Formula & Space group & Case & Theory & Remark & Result \\
\hline
ordered Hf0.5Zr0.5O2 & No. 65 & P dopant on a Hf site (P_Hf) & HSE06 & the host's gap may be too narrow; this method missed its lab check & (+/-) defect level above the top of the valence band 3.54 eV; (+/-) defect level below the bottom of the conduction band 1.78 eV \\
am-InGaZnO4 & - & O atom (neighbours Ga at 1.82 Å (which has 4 O), Zn at 1.91 Å (4 O), Zn at 2.01 Å (4 O); 3.04 Å from the defect) at an O vacancy holding one H (charge +1; as H on metal; the missing O was bonded to 1 Ga and 3 Zn; nearest metals Zn at 1.8 Å, Zn at 1.9 Å, Zn at 2.6 Å, Ga at 3.0 Å and In at 3.4 Å) & LAK on r2SCAN geometries & such values missed their lab check; a learned potential made the glass & C_Q (e²qQ/h) of ¹⁷O 4.50 MHz; η (EFG) 0.80 \\
splitting of the silicon–nitrogen bond of Si(NH2)2-NH in the Si(NH2)2NH(SiH2NH)2 ring, a molecular model of silicon nitride, through H3O⁺-mediated acid hydrolysis in water & - & extra explicit waters: 3, etchant: 1 M, mechanism: associative & LC-ωPBE-D3(BJ)/SMD//B3LYP-D4 & this method missed its lab check & relative free energy ΔG of the adduct INT3 at 25 °C with the separated reactants as reference -61.4 kJ mol⁻¹; Gibbs free energy of the fourth intermediate (adduct) relative to the separated reactants at 25 °C 3.1 kJ mol⁻¹; Gibbs free energy of the fifth intermediate (adduct) relative to the separated reactants at 25 °C -18.8 kJ mol⁻¹; Gibbs energy ΔG of transition state 6 (silicon–nitrogen bond cleavage) at 25 °C referenced to the reactants at infinite separation -8.8 kJ mol⁻¹; ΔG_PC relative to isolated reactants (T = 25 °C) -111.1 kJ mol⁻¹ \\
V_O defect in the interface region of Al2O3 on Ge(001) & - & 0.4 Å into the amorphous Al2O3 from interface 1, the upper (001) face of Ge against Al2O3, total charge +1, reaction: H in the O vacancy → the vacancy + H on a nearby anion & HSE06 + transition-state theory with a kT/h prefactor & one path at one site in one model; an end point may not be fully relaxed; may include a change elsewhere in the stack; more than one step, with one saddle converged; not checked against measurements & log10 of the ZPE-corrected forward rate constant in s⁻¹ at 125 °C -5.9; log10 of the ZPE-corrected forward rate constant in s⁻¹ at 400 °C 2.0 \\
Ti-doped ZnO (P63mc, 2.78% of Zn sites substituted, 1.2×10²¹ cm⁻³) & - & neutral dopants in a periodic supercell, undoped r2SCAN lattice parameters, without SOC & HSE06 on r2SCAN geometries & not checked against measurements & rigid-band Fermi level above the CBM of the pristine host at the same electron density 1.663 eV; rigid-band density of states at the Fermi level of the undoped host at the same electron concentration 2.9e+21 per eV per cm³ \\
wurtzite gallium nitride & No. 186 & W at an interstitial site (W_i), most stable configuration of each charge state & HSE06 & not checked against measurements & trace of the relaxation volume tensor for q = +3, E_F at the VBM 21.3 Å^3; V_rel (q = +3, E_F = CBM) 39.6 Å^3; strain derivative of the defect formation energy, dE_f/dε, for biaxial tension in the (001) plane, q = +3, E_F at the VBM -491 meV/%; strain derivative of the defect formation energy for uniaxial stress along [100] (tensile strain positive), charge state +3, E_F at the VBM, minimum over defect orientations -185 meV/%; max. dE_f/dε over orientations (uniaxial stress ∥ [100], tensile ε > 0, q = +3, E_F = E_VBM) -158 meV/% \\
amorphous SiO2 with 4.1 OH per nm² & - & reaction O-H* + O-Si(SiCl3)Cl2* → (O)2Si(SiCl3)Cl* + HCl (later ligand exchange; following O-H* + Si2Cl6 → O-Si(SiCl3)Cl2* + HCl; the grafted Si is bonded to one O of the surface; SiCl3 = trichlorosilyl), 1.45 nm² cell & transition-state theory on HSE06-D3(BJ)//r2SCAN+rVV10 & r2SCAN+rVV10 missed its lab check on barriers; may be largely strain; one patch of a glass that a learned potential made & log10 k (k in s⁻¹) at 100 °C -12.1; log10 k (k in s⁻¹) at 200 °C -7.1; log10 k (k in s⁻¹) at 300 °C -3.8; log10 k (k in s⁻¹) at 400 °C -1.5 \\
clean ruthenium (0001) surface & - & bis(cyclopentadienyl)ruthenium adsorbed on a full inhibitor layer of trimethoxy(propyl)silane (bound by Si(nPr)(OMe)3 → SiC6H15O3* + ½ H2; 1.9 per nm²), cell footprint 1.57 nm², gas pressure set to 10 Pa & transition-state theory on r2SCAN+rVV10 & not checked against measurements; with estimated vibrations & base-10 logarithm of the equilibrium fractional coverage of the intact adsorbate at 250 °C, without reactions -6.2 \\
Al3Sc & - & large monolayer island on the (111) surface, L12 structure, unreconstructed, Wulff shape at 0 K from the A step (close-packed, with a square microfacet), the B step (close-packed, with a triangular microfacet) and the open step along [11-2] & r2SCAN+rVV10 on rescaled PBEsol geometries & this method missed its lab check & island aspect ratio (maximum width/minimum width) 1.15; ratio of total A-step length to island perimeter, L_A/L_tot 70 %; proportion of the island's edge length made up of B-type steps 30 %; total length of open steps running along [11-2], normalised to the island perimeter 0.0 % \\
clean tungsten (110) surface & - & tetrakis(tert-butoxo)hafnium adsorbed on a full inhibitor layer of pyridine (bound by pyridine → C5H4N* + ½ H2; 4.7 per nm²), less one molecule per cell,, cell footprint 1.48 nm², gas pressure set to 10 Pa & transition-state theory on optB88-vdW//r2SCAN+rVV10 & not checked against measurements; with estimated vibrations & base-10 logarithm of the equilibrium fractional coverage of the intact adsorbate at 250 °C, without reactions -4.7 \\
Sn on free-standing divacancy graphene & - & in the ground-state configuration & r2SCAN+rVV10 & - & d_⊥ from the sheet mid-plane 0.46 Å; Bader effective charge of Sn, positive for electron loss 1.58 e; Hirshfeld magnetic moment of Sn 0.00 μ_B; M_tot 0 μ_B; nearest-neighbour Sn–C distance 2.05 Å \\
clean copper (111) surface & - & reaction HfCl4 → HfCl3* + Cl* at a full inhibitor layer of pyrrole (bound by pyrrole → C4H4N* + ½ H2; 4.0 per nm²), 1.48 nm² of surface per supercell & optB88-vdW//r2SCAN+rVV10 & not checked against measurements; the inhibitors move aside, over an unknown barrier & E(adsorbed products) − E(separated reactants) -0.95 eV \\
gaseous Ir(CH3O)Cl2 & - & - & r2SCAN-D4//ωB97X-D3(BJ) & a ground state's spin is unsure; strong spin-orbit coupling is left out & S–T gap (E_triplet − E_singlet) -3.1 kJ mol⁻¹ \\
third transition state in the aqueous cleavage of the Si-O bond of SiF3-OSi(OH)F2 (a cluster model of SiO2) by F⁻ & - & 3 further explicit waters, etchant at 1 mol/L, associative path; at this point: H transfer & ωB97M-V/SMD//B3LYP-D4 & - & Wiberg index of the scissile Si–O bond to the leaving group 0.35; IAO partial charge of the central Si 1.97 e; net atomic charge of the leaving O from IAO population analysis -0.93 e \\
diamond cubic silicon & No. 227 & pair made of Zn at a substitutional site and C at a substitutional site (Zn_Si–C_Si), charge -1, Cs but nearly C3v symmetry, local vibrational mode: the highest of 3 & r2SCAN & - & change in harmonic wavenumber when the defect's carbon-12 atom is replaced by carbon-13 -21.1 cm-1; harmonic frequency shift on substituting ³⁰Si for ²⁸Si at a neighboring site 1.94 Å from the defect C atom -2.5 cm-1 \\
amorphous InZnO_x (In/Zn = 1/3) & - & Zn atom (bonded to 4 O; 3.90 Å from the defect) (the higher in coupling of 2 such) at an O vacancy holding one H (charge -1; as H on metal; the missing O was bonded to 1 In and 3 Zn; nearest metals Zn at 1.5 Å, Zn at 2.0 Å, Zn at 2.1 Å, In at 2.1 Å and In at 3.5 Å) & HSE06 on r2SCAN geometries & such values missed their lab check; a learned potential made the glass; it may ionize in a larger cell; metals trap two of the electrons, and in HSE06 such forms are almost never as stable as charge +1 & ⁶⁷Zn quadrupole coupling C_Q (eQV_zz/h) 20.7 MHz \\